Simulation summary

## monoclinic Fe2BaGeN2 in P21/m, no. 11
DFT (r2SCAN) results
cell volume per atom: 18.5 Å³/atom

## orthorhombic V6BaO11 in Cmcm, no. 63
r2SCAN+U shifted to the HSE06 gap results
theoretical absorption onset relative to the band gap: 0.07 eV
direct-transition absorption onset at α = 10 × 10⁴ cm⁻¹: 1.60 eV
direct contribution to the absorption coefficient at 589 nm: 45 per μm
photovoltaic efficiency limit of a 0.5 μm film from direct optical transitions: 30.8 %

## monoclinic ZrZnCsTe3 in P21/m, no. 11
r2SCAN+rVV10 results
cell volume per atom: 34.5 Å³/atom

## rhombohedral CuZnTiP3O12 in R3c, no. 161
DFT (r2SCAN) results
compression modulus: 145 GPa

## triclinic CoSb2O3Cl2 in P-1, no. 2
r2SCAN+U+rVV10 results
AFM–PM transition temperature TN: 5.3 K
T_MFA: 15 K
θCW: -15 K
width of the magnon spectrum: 2.7 meV
largest spin-wave velocity: 2.0 km s⁻¹

## monoclinic PdLa2Ge in P21/m, no. 11
DFT (r2SCAN) results
Vzz(Pd): 15.9 ×10²¹ V/m²
asymmetry parameter of the electric field gradient at Pd: 0.11
absolute value of eQV_zz/h at the palladium nucleus: 254 MHz
frequency of the uppermost Pd NQR line: 75.9 MHz
Vzz(Ge): 3.28 ×10²¹ V/m²
asymmetry parameter of the electric field gradient at Ge: 0.66

## MnPtS4 in C2/m
r2SCAN+rVV10 results
m* of holes at 2° from the a-axis: 0.39 m_0
hole effective mass along the b axis: 1.2 m_0
mh at 2° to the (001) plane normal: 5.4 m_0

## monoclinic Na3(NO3)(SO4)·H2O in P21/m, no. 11
r2SCAN+rVV10 results
electron occupation of the 2p subshell per nitrogen atom: 1.8
normalized first moment of the occupied N 2p projected density of states about the VBM: -7.92 eV
electron occupation of the 1s subshell per hydrogen atom: 0.4
normalized first moment of the occupied H 1s projected density of states about the VBM: -6.74 eV
electron occupation of the 3p subshell per sulfur atom: 1.2
normalized first moment of the occupied S 3p projected density of states about the VBM: -5.74 eV

## rhombohedral PaSr3O6 in R-3, no. 148
DFT (r2SCAN) results
g(EF): 0.44 per eV per atom

## orthorhombic GaRbCl4 in Pnma, no. 62
r2SCAN+rVV10 results
bandgap pressure coefficient αP: 44.2 meV/GPa
theoretical bandgap volume deformation potential αV: -0.66 eV
theoretical direct band gap deformation potential ∂Eg,dir/∂ln V: -0.74 eV
hydrostatic bulk modulus: 14.9 GPa

## Ba6RhAs2I3 in C2/m
r2SCAN+rVV10 results
E_form: -1.50 eV/atom

## orthorhombic ordered Sr0.5Ca0.5Ge in Pmc21, no. 26
DFT (r2SCAN) results
400–700 nm absorption cross section per volume of a sphere in water in the small-particle limit: 11 μm²/μm³
700–1350 nm absorption cross section per volume of a sphere in water in the small-particle limit: 4.7 μm²/μm³